{"formula": "K₄AgAuP₂", "sg": "Cm, #8", "xc": "optB88-vdW", "remark": "doubtful: it includes the strain energy of another functional's geometry", "energy relative to the C2/m order with 100% unlike pairs [meV/atom]": 0.371}